DFT results

At the r2SCAN level, an H on metal at an O vacancy holding one H (charge +1) in amorphous InGaZnO4 of low density (5.53 g/cm³) (remark: such values missed their lab check, which had only other elements; a learned potential made the glass; some sites aren't minima in HSE06; some sites include a lasting rearrangement of the glass) shows a magnitude of the ²H NQCC C_Q, 24-site average of 0.061 MHz, a lower end of the range of ²H C_Q magnitudes at 24 sites of 0.030 MHz, a max. absolute ²H QCC (C_Q, 24 sites) of 0.083 MHz, a SD (1σ) of abs(C_Q) for ²H over 24 sites of 0.014 MHz, a size of the quadrupole coupling C_Q of ²H (mean over the 7 sites where it's bonded to 1 Ga and 1 Zn) of 0.067 MHz and a size of the quadrupole coupling C_Q of ²H (mean over the 5 sites where it's bonded to 2 In) of 0.053 MHz.
According to LAK on r2SCAN geometries, a hydroxyl's H at interstitial H (charge -1; with two electrons trapped on metals) in amorphous 2:1:2 indium-gallium-zinc oxide (remark: such values missed their lab check, which had only other elements; a learned potential made the glass; most sites may ionize in a larger cell; some sites aren't minima in HSE06; most sites include a lasting rearrangement of the glass; most sites are probably less stable than at charge +1) has an avg. absolute ²H QCC (C_Q, 3 sites, attached O bonded to 1 In + 2 Zn) of 0.238 MHz.
At the HSE06 on r2SCAN geometries level, a hydroxyl's H at interstitial H (charge -1; with two electrons trapped on metals) in amorphous oxide of In and Ga in the atomic ratio 1:5 (remark: such values missed their lab check, which had only other elements; a learned potential made the glass; some sites include a lasting rearrangement of the glass; most sites are probably less stable than at charge +1) shows a magnitude of the ²H NQCC C_Q, 8-site average of 0.233 MHz, a lower end of the range of ²H C_Q magnitudes at 8 sites of 0.153 MHz, a max. absolute ²H QCC (C_Q, 8 sites) of 0.305 MHz and a SD (1σ) of abs(C_Q) for ²H over 8 sites of 0.050 MHz.
According to HSE06 on r2SCAN geometries, an H on metal at an O vacancy holding two H (charge 0) in amorphous oxide of Ga and Zn in the atomic ratio 1:5 (remark: such values missed their lab check, which had only other elements; a learned potential made the glass; some sites include a lasting rearrangement of the glass) has a magnitude of the ²H NQCC C_Q, 4-site average of 0.077 MHz, a lower end of the range of ²H C_Q magnitudes at 4 sites of 0.060 MHz, a max. absolute ²H QCC (C_Q, 4 sites) of 0.093 MHz and a SD (1σ) of abs(C_Q) for ²H over 4 sites of 0.017 MHz.
At the HSE06 on r2SCAN geometries level, a hydroxyl's H at interstitial H (charge +1) in amorphous oxide of Ga and Zn in the atomic ratio 1:1 (remark: such values missed their lab check, which had only other elements; a learned potential made the glass; some sites include a lasting rearrangement of the glass) shows a magnitude of the ²H NQCC C_Q, 7-site average of 0.214 MHz, a lower end of the range of ²H C_Q magnitudes at 7 sites of 0.121 MHz, a max. absolute ²H QCC (C_Q, 7 sites) of 0.289 MHz and a SD (1σ) of abs(C_Q) for ²H over 7 sites of 0.067 MHz.
At the r2SCAN level, an H on metal at an O vacancy holding one H (charge +1) in amorphous In-Ga-Zn oxide (In:Ga:Zn = 5:1:3) (remark: such values missed their lab check, which had only other elements; a learned potential made the glass; some sites aren't minima in HSE06; some sites include a lasting rearrangement of the glass) shows a magnitude of the ²H NQCC C_Q, 12-site average of 0.053 MHz, a lower end of the range of ²H C_Q magnitudes at 12 sites of 0.038 MHz, a max. absolute ²H QCC (C_Q, 12 sites) of 0.066 MHz and a SD (1σ) of abs(C_Q) for ²H over 12 sites of 0.009 MHz.
At the HSE06 on r2SCAN geometries level, a hydroxyl's H at an O vacancy holding two H (charge +2) in amorphous In-Ga-Zn oxide (In:Ga:Zn = 1:3:6) (remark: such values missed their lab check, which had only other elements; a learned potential made the glass; some sites aren't minima in HSE06; some sites include a lasting rearrangement of the glass) shows a magnitude of the ²H NQCC C_Q, 4-site average of 0.252 MHz, a lower end of the range of ²H C_Q magnitudes at 4 sites of 0.224 MHz, a max. absolute ²H QCC (C_Q, 4 sites) of 0.286 MHz and a SD (1σ) of abs(C_Q) for ²H over 4 sites of 0.031 MHz.
According to HSE06 on r2SCAN geometries, a hydroxyl's H at interstitial H (charge +1) in amorphous 1:1:2 indium-gallium-zinc oxide (remark: such values missed their lab check, which had only other elements; a learned potential made the glass; some sites include a lasting rearrangement of the glass) has an avg. absolute ²H QCC (C_Q, 6 sites, attached O bonded to 1 In + 2 Zn) of 0.249 MHz.
According to r2SCAN, an H on metal at interstitial H (charge -1) in a-In2O3 (remark: such values missed their lab check, which had only other elements; a learned potential made the glass; some sites include a lasting rearrangement of the glass; most sites probably have a lower form) has a magnitude of the ²H NQCC C_Q, 16-site average of 0.052 MHz, a lower end of the range of ²H C_Q magnitudes at 16 sites of 0.025 MHz, a max. absolute ²H QCC (C_Q, 16 sites) of 0.084 MHz and a SD (1σ) of abs(C_Q) for ²H over 16 sites of 0.018 MHz.
According to r2SCAN, an H on metal at an O vacancy holding two H (charge 0) in amorphous oxide of In and Zn in the atomic ratio 5:1 (remark: such values missed their lab check, which had only other elements; a learned potential made the glass) has a magnitude of the ²H NQCC C_Q, 4-site average of 0.040 MHz, a lower end of the range of ²H C_Q magnitudes at 4 sites of 0.026 MHz, a max. absolute ²H QCC (C_Q, 4 sites) of 0.051 MHz and a SD (1σ) of abs(C_Q) for ²H over 4 sites of 0.011 MHz.
At the HSE06 on r2SCAN geometries level, an H on metal at interstitial H (charge -1) in amorphous 2:1:3 indium-gallium-zinc oxide (remark: such values missed their lab check, which had only other elements; a learned potential made the glass; some sites aren't minima in HSE06; some sites include a lasting rearrangement of the glass; most sites probably have a lower form) shows a magnitude of the ²H NQCC C_Q, 8-site average of 0.067 MHz, a lower end of the range of ²H C_Q magnitudes at 8 sites of 0.045 MHz, a max. absolute ²H QCC (C_Q, 8 sites) of 0.093 MHz and a SD (1σ) of abs(C_Q) for ²H over 8 sites of 0.017 MHz.
According to LAK on r2SCAN geometries, a hydroxyl's H at interstitial H (charge -1; with two electrons trapped on metals) in amorphous 10:1:1 indium-gallium-zinc oxide (remark: such values missed their lab check, which had only other elements; a learned potential made the glass; most sites may ionize in a larger cell; some sites aren't minima in HSE06; most sites include a lasting rearrangement of the glass; most sites are probably less stable than at charge +1) has a magnitude of the ²H NQCC C_Q, 17-site average of 0.246 MHz, a lower end of the range of ²H C_Q magnitudes at 17 sites of 0.169 MHz, a max. absolute ²H QCC (C_Q, 17 sites) of 0.291 MHz, a SD (1σ) of abs(C_Q) for ²H over 17 sites of 0.035 MHz, a size of the quadrupole coupling C_Q of ²H (mean over the 4 sites where its O is bonded to 2 In) of 0.214 MHz and an avg. absolute ²H QCC (C_Q, 3 sites, attached O bonded to 2 In + 1 Zn) of 0.252 MHz.
According to r2SCAN, an H on metal at an O vacancy holding one H (charge +1) in amorphous oxide of In and Zn in the atomic ratio 1:2 (remark: such values missed their lab check, which had only other elements; a learned potential made the glass; some sites include a lasting rearrangement of the glass) has a magnitude of the ²H NQCC C_Q, 6-site average of 0.043 MHz, a lower end of the range of ²H C_Q magnitudes at 6 sites of 0.028 MHz, a max. absolute ²H QCC (C_Q, 6 sites) of 0.054 MHz and a SD (1σ) of abs(C_Q) for ²H over 6 sites of 0.010 MHz.
At the LAK on r2SCAN geometries level, an H on metal at interstitial H (charge -1) in amorphous oxide of In and Zn in the atomic ratio 1:1 (remark: such values missed their lab check, which had only other elements; a learned potential made the glass; some sites may ionize in a larger cell; some sites include a lasting rearrangement of the glass; most sites probably have a lower form) shows a magnitude of the ²H NQCC C_Q, 16-site average of 0.059 MHz, a lower end of the range of ²H C_Q magnitudes at 16 sites of 0.031 MHz, a max. absolute ²H QCC (C_Q, 16 sites) of 0.096 MHz, a SD (1σ) of abs(C_Q) for ²H over 16 sites of 0.018 MHz, a size of the quadrupole coupling C_Q of ²H (mean over the 3 sites where it's bonded to 2 In) of 0.051 MHz and a size of the quadrupole coupling C_Q of ²H (mean over the 6 sites where it's bonded to 1 In and 1 Zn) of 0.072 MHz.
At the LAK on r2SCAN geometries level, an H on metal at an O vacancy holding two H (charge +2) in amorphous In-Ga-Zn oxide (In:Ga:Zn = 1:2:1) (remark: such values missed their lab check, which had only other elements; a learned potential made the glass; some sites include a lasting rearrangement of the glass) shows a magnitude of the ²H NQCC C_Q, 4-site average of 0.058 MHz, a lower end of the range of ²H C_Q magnitudes at 4 sites of 0.047 MHz, a max. absolute ²H QCC (C_Q, 4 sites) of 0.082 MHz and a SD (1σ) of abs(C_Q) for ²H over 4 sites of 0.016 MHz.
At the r2SCAN level, a hydroxyl's H at interstitial H (charge +1) in amorphous oxide of Ga and Zn in the atomic ratio 5:1 (remark: such values missed their lab check, which had only other elements; a learned potential made the glass; some sites include a lasting rearrangement of the glass) shows a magnitude of the ²H NQCC C_Q, 8-site average of 0.237 MHz, a lower end of the range of ²H C_Q magnitudes at 8 sites of 0.111 MHz, a max. absolute ²H QCC (C_Q, 8 sites) of 0.294 MHz and a SD (1σ) of abs(C_Q) for ²H over 8 sites of 0.063 MHz.
According to HSE06 on r2SCAN geometries, a hydroxyl's H at interstitial H (charge +1) in amorphous oxide of In and Zn in the atomic ratio 1:3 (remark: such values missed their lab check, which had only other elements; a learned potential made the glass; some sites include a lasting rearrangement of the glass) has a magnitude of the ²H NQCC C_Q, 15-site average of 0.220 MHz, a lower end of the range of ²H C_Q magnitudes at 15 sites of 0.136 MHz, a max. absolute ²H QCC (C_Q, 15 sites) of 0.298 MHz, a SD (1σ) of abs(C_Q) for ²H over 15 sites of 0.051 MHz, an avg. absolute ²H QCC (C_Q, 3 sites, attached O bonded to 1 In + 2 Zn) of 0.255 MHz and a size of the quadrupole coupling C_Q of ²H (mean over the 9 sites where its O is bonded to 3 Zn) of 0.215 MHz.
At the r2SCAN level, an H on metal at an O vacancy holding one H (charge -1; with two electrons trapped on metals) in amorphous 5:1:6 indium-gallium-zinc oxide (remark: such values missed their lab check, which had only other elements; a learned potential made the glass; most sites may ionize in a larger cell; some sites aren't minima in HSE06; some sites include a lasting rearrangement of the glass; most sites are probably less stable than at charge +1) shows a magnitude of the ²H NQCC C_Q, 12-site average of 0.063 MHz, a lower end of the range of ²H C_Q magnitudes at 12 sites of 0.036 MHz, a max. absolute ²H QCC (C_Q, 12 sites) of 0.095 MHz and a SD (1σ) of abs(C_Q) for ²H over 12 sites of 0.018 MHz.